Simulation summary

According to LAK ΔSCF on r2SCAN geometries, a Ta atom (bonded to 6 N at 2.20 to 2.28 Å; 4.4 Å into the electrode from the electrode's outer plane) in a stack of amorphous HfO2 between TaN(001) electrodes with 4.8 more O per nm² (remark: atoms' shifts narrowly missed their lab check; one small model of the interface; the stack has a lower, rebuilt form) has a Ta 4f BE shift vs. TaF5(g) (solid from E_F, gas from E_vac) of -11.80 eV and a XPS binding-energy shift of Ta 4f referenced to the average line in the electrode's interior of -0.02 eV. According to r2SCAN ΔSCF, a Ta atom (bonded to 6 N at 2.15 to 2.27 Å; 4.4 Å into the electrode from the electrode's outer plane) in a stack of amorphous Al2O3 between TaN(001) electrodes with 4.8 more O per nm² (remark: atoms' shifts narrowly missed their lab check; one small model of the interface; the stack has a lower, rebuilt form) has a Ta 4f BE shift vs. TaF5(g) (solid from E_F, gas from E_vac) of -11.69 eV and a XPS binding-energy shift of Ta 4f referenced to the average line in the electrode's interior of 0.05 eV.